DFT results

Within r2SCAN+D3(BJ)-ATM, Sr2YSbO6 in R-3, #148 is found to have an average volume per atom of 14.0 Å3/atom.

A neutral vacant In site (site 2 of 3) in Sr2AuIn3 in Cm, #8 (supercell size: 24 atoms, reference: pure elements) was studied in HSE06 (remark: doubtful: it includes the strain energy of another functional's geometry), where its E_f equals 1.45 eV.

The (100) face of PtAl3 in Pnma, #62 (t_film = 10.2 Å) was studied in r2SCAN+rVV10, where its surface energy equals 1.80 J/m2.

La6Al7 in R-3m, #166 was studied in HSE06 (remark: doubtful: it includes the strain energy of another functional's geometry), where its formation energy from the elements equals -0.44 eV per atom.